Relaxed structures from a DFT study of the reaction O-TaCl4* + H2O → O-TaCl3(OH)* + HCl (co-reactant's ligand exchange; following O-H* + TaCl5 → O-TaCl4* + HCl; the grafted Ta is bonded to two O of the surface) on hydroxylated monoclinic HfO2(-111), with 2.3 terminal OH and 2.3 bridging OH per nm²

They can include metastable forms, forms that only their symmetry keeps from distorting, and reference structures, such as a clean host or a free molecule. Many lattices were held, and may come from another functional. Learned potentials proposed many of the starting structures, and made any amorphous part.

A slab (4 Cl, 13 H, 36 Hf, 79 O and 1 Ta atoms), relaxed in r2SCAN+rVV10 with the first 45 atoms held:
133
Lattice="11.8704 0 0 -4.9449 11.0328 0 0 0 27.5" pbc="T T F"
H 5.751 0.775 6.004
H 0.148 4.439 6
H 6.411 8.122 6.001
O 6.536 0.742 6.556
O 0.933 4.409 6.553
O 7.196 8.091 6.554
H 7.313 2.317 6.789
H 1.708 5.995 6.787
H -3.897 9.674 6.787
O 7.827 3.063 7.194
O 2.221 6.74 7.193
O -3.384 10.418 7.194
O 10.59 0.437 7.717
O 4.985 4.115 7.717
O -0.62 7.793 7.717
O 4.18 0.523 7.891
O -1.425 4.201 7.891
O 4.84 7.878 7.891
O 1.743 1.992 8.309
Hf 9.5 2.307 8.263
O 8.008 5.67 8.308
Hf 3.895 5.984 8.263
O 2.403 9.348 8.307
Hf -1.71 9.662 8.263
Hf 6.26 0.164 8.485
O 8.253 0.694 8.528
Hf 3.756 2.563 8.468
Hf 0.655 3.841 8.484
O 2.648 4.372 8.528
Hf -1.849 6.241 8.467
Hf 6.92 7.519 8.484
O -2.957 8.05 8.527
Hf 4.416 9.918 8.467
Hf 0.508 0.409 8.787
Hf 6.774 4.087 8.787
Hf 1.168 7.764 8.787
O 5.817 2.115 9.188
O 0.213 5.793 9.187
O 6.478 9.47 9.187
O -0.555 2.245 9.378
O 5.71 5.923 9.378
O 0.105 9.6 9.378
O 8.502 3.201 9.728
O 2.897 6.879 9.728
O -2.708 10.556 9.728
O 3.707 2.782 10.442
O -1.888 6.473 10.433
O 4.362 10.144 10.428
O 6.609 0.178 10.802
O 1.026 3.822 10.808
O 7.286 7.526 10.775
O 6.469 3.976 10.948
O 0.859 7.654 10.944
O 0.206 0.3 10.951
Hf 5.48 1.996 11.312
Hf -0.103 5.651 11.292
Hf 6.153 9.335 11.273
O -1.387 4.09 11.522
Hf 5.996 5.974 11.524
O 4.87 7.768 11.537
O 4.214 0.409 11.579
Hf -0.279 2.294 11.585
Hf 0.386 9.652 11.565
O 9.62 1.679 11.696
Hf 8.523 3.511 11.73
O 4.032 5.353 11.721
Hf 2.9 7.175 11.741
O -1.576 9.032 11.706
Hf -2.693 10.846 11.761
Hf 8.353 0.119 11.986
Hf 2.773 3.781 12.017
Hf -2.836 7.47 11.986
O 8.045 5.504 12.306
O 2.404 9.167 12.313
O 1.763 1.779 12.375
O 1.63 5.627 12.521
O -3.985 9.31 12.522
O 7.241 1.965 12.56
O 5.161 10.276 12.829
O 4.516 2.901 12.894
O -1.066 6.607 12.869
O 6.069 6.378 13.524
O -0.288 2.652 13.6
O 0.376 9.984 13.623
O 8.882 3.59 13.819
O 3.215 7.252 13.867
O -2.333 10.797 13.951
O 2.403 3.685 14.11
O -3.116 7.406 14.1
O 3.042 11.012 14.088
Hf 7.761 5.397 14.429
Hf 1.429 1.716 14.475
Hf 2.152 9.052 14.453
Hf 7.691 2.035 14.728
O 6.508 3.821 14.73
Hf -3.633 9.343 14.749
O 0.226 0.114 14.84
Hf 2.002 5.628 14.766
Hf -1.062 6.833 14.848
O 6.313 8.757 14.848
Hf 5.141 10.529 14.776
Hf 4.505 3.282 14.903
O 0.916 7.446 14.868
O -0.004 5.061 14.956
Hf 5.005 7.173 15.003
O 5.744 1.463 15.165
O 9.712 1.45 15.156
Hf -1.386 3.46 15.189
O 4.087 5.308 15.204
Hf -0.532 10.951 15.162
O 3.256 1.665 15.41
O -2.369 5.391 15.532
O 3.931 8.98 15.552
O -1.655 8.848 15.727
O 6.625 6.269 16.037
O 0.395 2.649 16.135
O 1.143 9.93 16.073
O 8.589 3.054 16.421
H 0.934 3.356 16.534
O 2.05 5.175 16.783
H 7.099 6.577 16.829
H 8.156 3.788 16.873
O -3.798 9.387 16.884
H 1.003 9.387 16.861
O 4.156 3.558 17.144
H 3.423 4.239 17.204
H 1.333 5.46 17.361
H 3.829 2.758 17.576
Ta -2.304 8.804 17.707
Cl -1.046 10.965 17.727
Cl -0.224 7.437 17.787
Cl 8.579 6.742 18.284
Cl -2.574 9.457 19.916

A slab (4 Cl, 13 H, 36 Hf, 79 O and 1 Ta atoms), relaxed in r2SCAN+rVV10 with the first 45 atoms held:
133
Lattice="11.8704 0 0 -4.9449 11.0328 0 0 0 27.5" pbc="T T F"
H 5.751 0.775 6.004
H 0.148 4.439 6
H 6.411 8.122 6.001
O 6.536 0.742 6.556
O 0.933 4.409 6.553
O 7.196 8.091 6.554
H 7.313 2.317 6.789
H 1.708 5.995 6.787
H -3.897 9.674 6.787
O 7.827 3.063 7.194
O 2.221 6.74 7.193
O -3.384 10.418 7.194
O 10.59 0.437 7.717
O 4.985 4.115 7.717
O -0.62 7.793 7.717
O 4.18 0.523 7.891
O -1.425 4.201 7.891
O 4.84 7.878 7.891
O 1.743 1.992 8.309
Hf 9.5 2.307 8.263
O 8.008 5.67 8.308
Hf 3.895 5.984 8.263
O 2.403 9.348 8.307
Hf -1.71 9.662 8.263
Hf 6.26 0.164 8.485
O 8.253 0.694 8.528
Hf 3.756 2.563 8.468
Hf 0.655 3.841 8.484
O 2.648 4.372 8.528
Hf -1.849 6.241 8.467
Hf 6.92 7.519 8.484
O -2.957 8.05 8.527
Hf 4.416 9.918 8.467
Hf 0.508 0.409 8.787
Hf 6.774 4.087 8.787
Hf 1.168 7.764 8.787
O 5.817 2.116 9.188
O 0.213 5.793 9.187
O 6.478 9.47 9.187
O -0.556 2.245 9.378
O 5.71 5.923 9.378
O 0.104 9.6 9.378
O 8.502 3.201 9.728
O 2.897 6.879 9.728
O -2.708 10.556 9.728
O 3.7 2.767 10.426
O -1.894 6.466 10.442
O 4.372 10.149 10.423
O 6.607 0.163 10.774
O 1.013 3.839 10.801
O 7.293 7.516 10.804
O 0.205 0.295 10.947
O 6.473 3.988 10.948
O 0.853 7.652 10.946
Hf 5.502 1.978 11.266
Hf -0.115 5.661 11.298
Hf 6.158 9.334 11.28
O -1.389 4.087 11.548
O 4.876 7.772 11.513
O 4.218 0.403 11.585
Hf -0.271 2.292 11.576
Hf 5.984 5.981 11.585
Hf 0.381 9.646 11.568
O 9.636 1.689 11.718
O 4.018 5.357 11.695
Hf 2.911 7.195 11.722
O -1.583 9.017 11.719
Hf 8.516 3.51 11.755
Hf -2.691 10.834 11.756
Hf 8.359 0.131 11.959
Hf 2.754 3.793 11.976
Hf -2.842 7.453 12.015
O 1.777 1.768 12.337
O 2.41 9.187 12.289
O 8.026 5.49 12.36
O 7.235 1.963 12.501
O 1.642 5.649 12.535
O -3.989 9.312 12.547
O 4.52 2.921 12.807
O 5.173 10.291 12.827
O -1.089 6.555 12.893
O -0.224 2.676 13.595
O 5.999 6.35 13.603
O 0.362 9.954 13.621
O 3.292 7.279 13.805
O 8.862 3.551 13.917
O 8.012 0.009 14.047
O 2.391 3.67 14.05
O -2.35 10.821 13.975
O -3.134 7.403 14.124
Hf 2.167 9.063 14.415
Hf 1.487 1.701 14.456
Hf 7.706 5.398 14.473
Hf 4.509 3.208 14.736
Hf 2.08 5.697 14.702
O 0.904 7.474 14.671
O 0.225 0.111 14.843
Hf 7.672 1.979 14.756
O 6.512 3.78 14.788
Hf -3.694 9.319 14.769
Hf 5.137 10.581 14.776
Hf -1.044 6.847 14.876
O 6.253 8.749 14.928
O 5.682 1.403 14.964
O 0.134 5.104 15.11
O 4.102 5.139 15.132
Hf -1.257 3.505 15.168
Hf 4.872 7.159 15.184
Hf -0.556 10.925 15.153
O 9.694 1.526 15.282
O 3.274 1.704 15.479
O -2.345 5.363 15.496
O 3.902 9.1 15.551
O -1.654 8.834 15.705
O 1.142 9.92 16.034
O 0.483 2.598 16.081
O 6.581 6.254 16.092
O 2.965 6.733 16.396
O 7.717 2.177 16.814
H 0.388 2.163 16.934
H 7.049 6.522 16.903
H 2.482 7.432 16.854
O -3.762 9.351 16.922
H 1.517 10.173 16.882
H 9.029 2.834 17.245
H 6.937 2.503 17.272
O 9.925 3.347 17.284
H 9.724 4.225 17.641
Cl -0.289 7.225 17.614
Ta -2.247 8.741 17.687
Cl -1.027 10.914 17.721
Cl 8.542 6.704 18.321
Cl -2.371 9.319 19.938

A slab (4 Cl, 11 H, 36 Hf, 78 O and 1 Ta atoms), relaxed in r2SCAN+rVV10 with the first 45 atoms held:
130
Lattice="11.8704 0 0 -4.9449 11.0328 0 0 0 27.5" pbc="T T F"
H 5.751 0.775 6.004
H 0.148 4.439 6
H 6.411 8.122 6.001
O 6.536 0.742 6.556
O 0.933 4.409 6.553
O 7.196 8.091 6.554
H 7.313 2.317 6.789
H 1.708 5.995 6.787
H -3.897 9.674 6.787
O 7.827 3.063 7.194
O 2.221 6.74 7.193
O -3.384 10.418 7.194
O 10.59 0.437 7.717
O 4.985 4.115 7.717
O -0.62 7.793 7.717
O 4.18 0.523 7.891
O -1.425 4.201 7.891
O 4.84 7.878 7.891
O 1.743 1.992 8.309
Hf 9.5 2.307 8.263
O 8.008 5.67 8.308
Hf 3.895 5.984 8.263
O 2.403 9.348 8.307
Hf -1.71 9.662 8.263
Hf 6.26 0.164 8.485
O 8.253 0.694 8.528
Hf 3.756 2.563 8.468
Hf 0.655 3.841 8.484
O 2.648 4.372 8.528
Hf -1.849 6.241 8.467
Hf 6.92 7.519 8.484
O -2.957 8.05 8.527
Hf 4.416 9.918 8.467
Hf 0.508 0.409 8.787
Hf 6.774 4.087 8.787
Hf 1.168 7.764 8.787
O 5.817 2.116 9.188
O 0.213 5.793 9.187
O 6.478 9.47 9.187
O -0.556 2.245 9.378
O 5.71 5.923 9.378
O 0.104 9.6 9.378
O 8.502 3.201 9.728
O 2.897 6.879 9.728
O -2.708 10.556 9.728
O 3.704 2.775 10.434
O -1.886 6.481 10.44
O 4.37 10.147 10.423
O 6.612 0.178 10.784
O 1.022 3.836 10.81
O 7.293 7.523 10.796
O 0.852 7.652 10.948
O 0.208 0.3 10.95
O 6.468 3.981 10.951
Hf 5.501 1.983 11.273
Hf -0.11 5.661 11.297
Hf 6.163 9.332 11.27
O -1.39 4.09 11.505
O 4.875 7.768 11.509
O 4.212 0.409 11.559
Hf -0.282 2.298 11.589
Hf 5.982 5.984 11.579
Hf 0.383 9.654 11.567
O 9.629 1.686 11.711
Hf 8.518 3.523 11.735
O 4.019 5.348 11.707
Hf 2.91 7.191 11.729
O -1.573 9.025 11.74
Hf -2.692 10.845 11.764
Hf 8.359 0.125 11.97
Hf 2.752 3.789 11.996
Hf -2.839 7.461 12.008
O 8.024 5.509 12.333
O 2.406 9.181 12.289
O 1.755 1.773 12.367
O 7.24 1.969 12.541
O 1.639 5.644 12.545
O -3.984 9.315 12.542
O 4.514 2.885 12.838
O 5.168 10.268 12.814
O -1.09 6.545 12.894
O -0.255 2.715 13.611
O 6.005 6.353 13.596
O 0.392 10.034 13.611
O 8.895 3.583 13.82
O 3.284 7.271 13.81
O -2.334 10.836 13.979
O 2.378 3.674 14.075
O -3.127 7.404 14.118
O 3.057 11.031 14.056
Hf 7.724 5.413 14.449
Hf 2.169 9.069 14.424
Hf 1.458 1.73 14.476
Hf 7.726 2.031 14.721
O 6.532 3.789 14.741
Hf 2.062 5.691 14.72
O 0.9 7.478 14.673
O 0.233 0.11 14.834
Hf 4.533 3.21 14.765
Hf -3.665 9.329 14.765
Hf 5.152 10.527 14.756
Hf -1.038 6.839 14.872
O 6.286 8.724 14.936
O 5.767 1.435 15.136
O 4.11 5.132 15.126
O 9.729 1.452 15.163
Hf -1.366 3.476 15.197
O 0.12 5.095 15.155
Hf 4.878 7.142 15.179
Hf -0.528 10.946 15.169
O 3.28 1.711 15.469
O -2.342 5.376 15.498
O 3.915 9.064 15.541
O -1.649 8.842 15.704
O 6.591 6.223 16.093
O 1.138 9.903 16.055
O 0.354 2.565 16.155
O 8.628 3.055 16.433
O 2.974 6.707 16.405
H 0.225 1.918 16.858
H 8.202 3.8 16.874
H 7.078 6.554 16.867
H 2.514 7.394 16.9
O -3.755 9.414 16.91
H 0.982 9.381 16.854
Cl -0.161 7.426 17.697
Ta -2.255 8.799 17.699
Cl -1.02 10.946 17.735
Cl 8.654 6.713 18.237
Cl -2.497 9.389 19.931

A slab (3 Cl, 12 H, 36 Hf, 79 O and 1 Ta atoms), relaxed in r2SCAN+rVV10 with the first 45 atoms held:
131
Lattice="11.8704 0 0 -4.9449 11.0328 0 0 0 27.5" pbc="T T F"
H 5.751 0.775 6.004
H 0.148 4.439 6
H 6.411 8.122 6.001
O 6.536 0.742 6.556
O 0.933 4.409 6.553
O 7.196 8.091 6.554
H 7.313 2.317 6.789
H 1.708 5.995 6.787
H -3.897 9.674 6.787
O 7.827 3.063 7.194
O 2.221 6.74 7.193
O -3.384 10.418 7.194
O 10.59 0.437 7.717
O 4.985 4.115 7.717
O -0.62 7.793 7.717
O 4.18 0.523 7.891
O -1.425 4.201 7.891
O 4.84 7.878 7.891
O 1.743 1.992 8.309
Hf 9.5 2.307 8.263
O 8.008 5.67 8.308
Hf 3.895 5.984 8.263
O 2.403 9.348 8.307
Hf -1.71 9.662 8.263
Hf 6.26 0.164 8.485
O 8.253 0.694 8.528
Hf 3.756 2.563 8.468
Hf 0.655 3.841 8.484
O 2.648 4.372 8.528
Hf -1.849 6.241 8.467
Hf 6.92 7.519 8.484
O -2.957 8.05 8.527
Hf 4.416 9.918 8.467
Hf 0.508 0.409 8.787
Hf 6.774 4.087 8.787
Hf 1.168 7.764 8.787
O 5.817 2.115 9.188
O 0.213 5.793 9.187
O 6.478 9.47 9.187
O -0.555 2.245 9.378
O 5.71 5.923 9.378
O 0.105 9.6 9.378
O 8.502 3.201 9.728
O 2.897 6.879 9.728
O -2.708 10.556 9.728
O 3.709 2.773 10.439
O -1.893 6.47 10.428
O 4.36 10.137 10.429
O 6.614 0.169 10.804
O 1.018 3.813 10.793
O 7.28 7.528 10.779
O 0.208 0.303 10.949
O 6.467 3.971 10.945
O 0.859 7.66 10.943
Hf 5.497 1.986 11.29
Hf -0.104 5.651 11.286
Hf 6.15 9.335 11.273
O -1.385 4.086 11.53
Hf 5.994 5.972 11.531
O 4.222 0.414 11.584
Hf -0.281 2.287 11.593
O 4.873 7.763 11.555
Hf 0.387 9.648 11.587
O 9.618 1.675 11.699
Hf 8.524 3.511 11.73
O 4.032 5.346 11.712
O -1.577 9.042 11.719
Hf 2.899 7.167 11.75
Hf -2.687 10.861 11.757
Hf 8.355 0.112 11.995
Hf 2.749 3.793 11.99
Hf -2.838 7.473 11.974
O 8.036 5.501 12.301
O 2.409 9.153 12.335
O 1.77 1.787 12.373
O 1.625 5.626 12.491
O -3.974 9.329 12.514
O 7.241 1.964 12.561
O -1.075 6.615 12.845
O 5.161 10.277 12.826
O 4.527 2.912 12.866
O 6.036 6.329 13.547
O -0.275 2.632 13.608
O 0.376 9.981 13.639
O 8.891 3.59 13.82
O 3.225 7.203 13.896
O -2.323 10.863 13.989
O 2.417 3.693 14.076
O -3.144 7.388 14.069
O 3.045 11.006 14.094
Hf 7.77 5.4 14.433
Hf 1.448 1.725 14.492
Hf 2.144 9.036 14.47
Hf 7.71 2.033 14.729
O 6.523 3.817 14.745
Hf -3.644 9.344 14.717
O 0.22 0.118 14.803
Hf 4.518 3.28 14.803
Hf 1.995 5.608 14.818
Hf -1.07 6.822 14.82
O 6.304 8.735 14.825
Hf 5.14 10.517 14.774
O -0.02 5.043 14.891
O 0.906 7.439 14.856
Hf 5.005 7.142 15.041
O 9.718 1.442 15.156
O 5.748 1.48 15.157
Hf -1.374 3.457 15.191
Hf -0.529 10.982 15.196
O 4.104 5.24 15.32
O 3.282 1.761 15.51
O -2.368 5.394 15.547
O -1.67 8.789 15.643
O 3.932 8.964 15.556
O 0.405 2.657 16.14
O 6.666 6.275 16.06
O 1.151 9.95 16.086
O 8.605 3.05 16.425
H 0.945 3.335 16.589
O 1.925 5.288 16.785
H 7.152 6.618 16.832
O -3.796 9.448 16.814
H 8.185 3.798 16.868
H 0.985 9.404 16.869
O -1.178 10.661 17.217
H 1.177 5.593 17.309
Ta -2.247 8.931 17.598
Cl -0.23 7.5 17.796
H 3.689 0.342 17.86
Cl 8.542 6.974 18.419
Cl -2.323 9.917 19.709

A slab (3 Cl, 12 H, 36 Hf, 79 O and 1 Ta atoms), relaxed in r2SCAN+rVV10 with the first 45 atoms held:
131
Lattice="11.8704 0 0 -4.9449 11.0328 0 0 0 27.5" pbc="T T F"
H 5.751 0.775 6.004
H 0.148 4.439 6
H 6.411 8.122 6.001
O 6.536 0.742 6.556
O 0.933 4.409 6.553
O 7.196 8.091 6.554
H 7.313 2.317 6.789
H 1.708 5.995 6.787
H -3.897 9.674 6.787
O 7.827 3.063 7.194
O 2.221 6.74 7.193
O -3.384 10.418 7.194
O 10.59 0.437 7.717
O 4.985 4.115 7.717
O -0.62 7.793 7.717
O 4.18 0.523 7.891
O -1.425 4.201 7.891
O 4.84 7.878 7.891
O 1.743 1.992 8.309
Hf 9.5 2.307 8.263
O 8.008 5.67 8.308
Hf 3.895 5.984 8.263
O 2.403 9.348 8.307
Hf -1.71 9.662 8.263
Hf 6.26 0.164 8.485
O 8.253 0.694 8.528
Hf 3.756 2.563 8.468
Hf 0.655 3.841 8.484
O 2.648 4.372 8.528
Hf -1.849 6.241 8.467
Hf 6.92 7.519 8.484
O -2.957 8.05 8.527
Hf 4.416 9.918 8.467
Hf 0.508 0.409 8.787
Hf 6.774 4.087 8.787
Hf 1.168 7.764 8.787
O 5.817 2.115 9.188
O 0.213 5.793 9.187
O 6.478 9.47 9.187
O -0.555 2.245 9.378
O 5.71 5.923 9.378
O 0.105 9.6 9.378
O 8.502 3.201 9.728
O 2.897 6.879 9.728
O -2.708 10.556 9.728
O 3.711 2.78 10.436
O -1.891 6.481 10.433
O 4.364 10.139 10.428
O 6.616 0.168 10.801
O 1.016 3.82 10.79
O 7.287 7.528 10.782
O 6.47 3.975 10.946
O 0.856 7.661 10.944
O 0.207 0.3 10.952
Hf 5.496 1.986 11.288
Hf -0.109 5.657 11.292
Hf 6.155 9.332 11.273
O -1.389 4.089 11.52
Hf 5.997 5.976 11.529
O 4.872 7.763 11.538
O 4.22 0.414 11.568
Hf -0.281 2.292 11.587
Hf 0.386 9.65 11.582
O 9.622 1.673 11.704
Hf 8.524 3.512 11.731
O 4.036 5.348 11.715
Hf 2.9 7.167 11.748
O -1.575 9.043 11.727
Hf -2.688 10.862 11.757
Hf 8.357 0.11 11.99
Hf 2.748 3.797 11.986
Hf -2.832 7.471 11.993
O 8.04 5.505 12.309
O 2.406 9.153 12.329
O 1.768 1.795 12.359
O 1.626 5.627 12.49
O -3.975 9.321 12.524
O 7.242 1.962 12.553
O 5.155 10.249 12.83
O 4.523 2.91 12.861
O -1.079 6.606 12.869
O 6.052 6.366 13.54
O -0.273 2.661 13.599
O 0.383 10.009 13.638
O 8.892 3.588 13.819
O 3.232 7.205 13.891
O -2.318 10.874 13.961
O 2.414 3.694 14.074
O -3.125 7.405 14.109
O 3.053 11.006 14.087
Hf 7.764 5.4 14.435
Hf 1.449 1.735 14.475
Hf 2.156 9.032 14.461
O 0.212 0.132 14.734
Hf 7.705 2.026 14.72
O 6.519 3.817 14.72
Hf -3.634 9.377 14.717
Hf 4.517 3.268 14.799
Hf 1.999 5.614 14.811
O 0.902 7.446 14.83
Hf 5.142 10.518 14.774
O -0.021 5.055 14.917
Hf -1.07 6.835 14.859
O 6.325 8.744 14.903
Hf 5.015 7.136 15.05
O 5.748 1.475 15.146
O 9.721 1.442 15.159
Hf -1.375 3.456 15.184
Hf -0.532 10.965 15.192
O 4.115 5.236 15.295
O 3.278 1.738 15.479
O -2.374 5.376 15.563
O 3.931 8.962 15.553
O -1.655 8.902 15.661
O 0.398 2.641 16.132
O 6.651 6.241 16.069
O 1.161 9.939 16.065
O 8.574 3.033 16.424
H 0.942 3.288 16.615
H 7.235 6.687 16.727
H 8.108 3.766 16.842
O 1.972 5.337 16.78
O -3.781 9.644 16.832
H 1.107 9.527 16.934
H 1.219 5.616 17.311
O 8.573 7.165 17.601
Ta -2.362 8.86 17.617
Cl -0.385 7.282 17.715
H -2.782 6.369 17.784
Cl -0.963 10.927 17.782
Cl -2.622 9.184 19.896

A slab (3 Cl, 12 H, 36 Hf, 79 O and 1 Ta atoms), relaxed in r2SCAN+rVV10 with the first 45 atoms held:
131
Lattice="11.8704 0 0 -4.9449 11.0328 0 0 0 27.5" pbc="T T F"
H 5.751 0.775 6.004
H 0.148 4.439 6
H 6.411 8.122 6.001
O 6.536 0.742 6.556
O 0.933 4.409 6.553
O 7.196 8.091 6.554
H 7.313 2.317 6.789
H 1.708 5.995 6.787
H -3.897 9.674 6.787
O 7.827 3.063 7.194
O 2.221 6.74 7.193
O -3.384 10.418 7.194
O 10.59 0.437 7.717
O 4.985 4.115 7.717
O -0.62 7.793 7.717
O 4.18 0.523 7.891
O -1.425 4.201 7.891
O 4.84 7.878 7.891
O 1.743 1.992 8.309
Hf 9.5 2.307 8.263
O 8.008 5.67 8.308
Hf 3.895 5.984 8.263
O 2.403 9.348 8.307
Hf -1.71 9.662 8.263
Hf 6.26 0.164 8.485
O 8.253 0.694 8.528
Hf 3.756 2.563 8.468
Hf 0.655 3.841 8.484
O 2.648 4.372 8.528
Hf -1.849 6.241 8.467
Hf 6.92 7.519 8.484
O -2.957 8.05 8.527
Hf 4.416 9.918 8.467
Hf 0.508 0.409 8.787
Hf 6.774 4.087 8.787
Hf 1.168 7.764 8.787
O 5.817 2.116 9.188
O 0.213 5.793 9.187
O 6.478 9.47 9.187
O -0.556 2.245 9.378
O 5.71 5.923 9.378
O 0.104 9.6 9.378
O 8.502 3.201 9.728
O 2.897 6.879 9.728
O -2.708 10.556 9.728
O 3.709 2.773 10.439
O -1.894 6.469 10.427
O 4.36 10.136 10.429
O 6.614 0.169 10.804
O 1.018 3.812 10.793
O 7.28 7.528 10.778
O 0.208 0.304 10.948
O 6.467 3.972 10.945
O 0.859 7.66 10.943
Hf 5.496 1.986 11.29
Hf -0.103 5.65 11.284
Hf 6.15 9.336 11.273
O -1.384 4.086 11.53
Hf 5.994 5.972 11.531
O 4.223 0.414 11.585
Hf -0.281 2.287 11.593
O 4.873 7.764 11.555
Hf 0.388 9.648 11.587
O 9.618 1.675 11.698
Hf 8.524 3.511 11.73
O 4.031 5.346 11.711
O -1.576 9.043 11.717
Hf 2.899 7.167 11.75
Hf -2.687 10.861 11.757
Hf 8.355 0.112 11.995
Hf 2.748 3.793 11.991
Hf -2.839 7.475 11.972
O 8.036 5.501 12.3
O 2.41 9.153 12.336
O 1.771 1.785 12.375
O 1.625 5.626 12.491
O -3.974 9.33 12.513
O 7.241 1.964 12.561
O -1.074 6.616 12.841
O 5.162 10.278 12.825
O 4.528 2.914 12.866
O 6.036 6.328 13.547
O -0.274 2.63 13.609
O 0.376 9.979 13.638
O 8.891 3.59 13.819
O 3.224 7.202 13.897
O -2.322 10.86 13.993
O 2.417 3.694 14.077
O -3.143 7.389 14.066
O 3.045 11.006 14.094
Hf 7.77 5.4 14.432
Hf 1.448 1.724 14.493
Hf 2.143 9.036 14.472
Hf 7.711 2.034 14.728
O 6.524 3.818 14.745
Hf -3.642 9.342 14.722
O 0.222 0.116 14.807
Hf 4.519 3.282 14.803
Hf 1.995 5.609 14.821
Hf -1.069 6.821 14.813
O 6.304 8.735 14.822
Hf 5.141 10.517 14.774
O -0.019 5.043 14.889
O 0.904 7.439 14.862
Hf 5.005 7.142 15.041
O 9.718 1.443 15.154
O 5.749 1.482 15.155
Hf -1.374 3.457 15.191
Hf -0.526 10.984 15.196
O 4.104 5.241 15.321
O 3.283 1.763 15.509
O -2.367 5.395 15.544
O 3.933 8.965 15.556
O -1.663 8.778 15.65
O 0.404 2.657 16.141
O 6.668 6.276 16.059
O 1.151 9.954 16.086
O 8.608 3.052 16.424
H 0.942 3.335 16.592
O 1.923 5.301 16.788
H 7.156 6.619 16.83
O -3.794 9.436 16.815
H 8.189 3.8 16.866
H 0.982 9.406 16.868
O -1.183 10.669 17.211
H 1.18 5.617 17.315
Ta -2.239 8.932 17.602
H 3.668 0.356 17.845
Cl -0.188 7.561 17.848
Cl 8.582 6.951 18.401
Cl -2.35 9.934 19.703

A slab (3 Cl, 12 H, 36 Hf, 79 O and 1 Ta atoms), relaxed in r2SCAN+rVV10 with the first 45 atoms held:
131
Lattice="11.8704 0 0 -4.9449 11.0328 0 0 0 27.5" pbc="T T F"
H 5.751 0.775 6.004
H 0.148 4.439 6
H 6.411 8.122 6.001
O 6.536 0.742 6.556
O 0.933 4.409 6.553
O 7.196 8.091 6.554
H 7.313 2.317 6.789
H 1.708 5.995 6.787
H -3.897 9.674 6.787
O 7.827 3.063 7.194
O 2.221 6.74 7.193
O -3.384 10.418 7.194
O 10.59 0.437 7.717
O 4.985 4.115 7.717
O -0.62 7.793 7.717
O 4.18 0.523 7.891
O -1.425 4.201 7.891
O 4.84 7.878 7.891
O 1.743 1.992 8.309
Hf 9.5 2.307 8.263
O 8.008 5.67 8.308
Hf 3.895 5.984 8.263
O 2.403 9.348 8.307
Hf -1.71 9.662 8.263
Hf 6.26 0.164 8.485
O 8.253 0.694 8.528
Hf 3.756 2.563 8.468
Hf 0.655 3.841 8.484
O 2.648 4.372 8.528
Hf -1.849 6.241 8.467
Hf 6.92 7.519 8.484
O -2.957 8.05 8.527
Hf 4.416 9.918 8.467
Hf 0.508 0.409 8.787
Hf 6.774 4.087 8.787
Hf 1.168 7.764 8.787
O 5.817 2.115 9.188
O 0.213 5.793 9.187
O 6.478 9.47 9.187
O -0.555 2.245 9.378
O 5.71 5.923 9.378
O 0.105 9.6 9.378
O 8.502 3.201 9.728
O 2.897 6.879 9.728
O -2.708 10.556 9.728
O 3.71 2.785 10.437
O -1.894 6.484 10.426
O 4.367 10.14 10.43
O 6.618 0.171 10.797
O 1.018 3.815 10.794
O 7.289 7.528 10.786
O 6.468 3.975 10.946
O 0.858 7.663 10.945
O 0.211 0.303 10.951
Hf 5.493 1.986 11.286
Hf -0.112 5.657 11.291
Hf 6.162 9.333 11.276
O -1.391 4.082 11.51
Hf 5.995 5.978 11.534
O 4.876 7.767 11.546
O 4.215 0.415 11.558
Hf -0.281 2.295 11.583
Hf 0.392 9.654 11.578
O 9.621 1.677 11.701
Hf 8.521 3.511 11.73
O 4.035 5.349 11.714
Hf 2.9 7.17 11.745
O -1.567 9.041 11.748
Hf -2.69 10.858 11.76
Hf 8.36 0.115 11.989
Hf 2.746 3.8 11.996
Hf -2.827 7.467 11.996
O 8.03 5.505 12.313
O 2.418 9.158 12.325
O 1.764 1.794 12.37
O 1.632 5.628 12.485
O -3.975 9.324 12.537
O 7.237 1.959 12.556
O -1.11 6.55 12.847
O 5.184 10.286 12.83
O 4.52 2.91 12.862
O -0.26 2.669 13.608
O 6.027 6.341 13.557
O 0.414 10.073 13.619
O 8.89 3.57 13.813
O 3.261 7.206 13.886
O -2.347 10.885 13.963
O 2.414 3.717 14.095
O -3.121 7.403 14.115
O 3.063 11.011 14.084
Hf 7.766 5.396 14.43
Hf 1.456 1.739 14.478
Hf 2.158 9.043 14.452
O 0.87 7.475 14.599
Hf 7.706 2.025 14.728
O 6.525 3.814 14.726
Hf 4.524 3.273 14.798
Hf 1.997 5.675 14.807
Hf -3.626 9.35 14.767
Hf 5.151 10.516 14.776
O 0.248 0.112 14.922
Hf -1.062 6.838 14.855
O 6.314 8.737 14.87
O 0.031 5.057 15.016
Hf 5.006 7.143 15.063
O 9.721 1.438 15.173
O 5.754 1.484 15.179
Hf -1.381 3.466 15.182
Hf -0.542 10.969 15.161
O 4.092 5.215 15.372
O 3.283 1.749 15.465
O -2.37 5.361 15.509
O -1.596 8.938 15.589
O 3.935 8.983 15.553
O 6.658 6.253 16.062
O 1.132 9.92 16.058
O 0.354 2.601 16.158
O 8.606 3.047 16.43
O 2.037 6.245 16.736
H 0.221 1.937 16.843
H 7.16 6.555 16.843
H 8.188 3.802 16.864
O -3.695 9.184 16.894
O -0.728 7.258 17.042
H 1.195 9.604 16.963
H 2.71 5.843 17.292
H -0.358 6.579 17.622
Ta -2.111 8.605 17.585
Cl -1.176 10.918 17.689
Cl 8.568 6.669 18.383
Cl -1.592 8.849 19.862
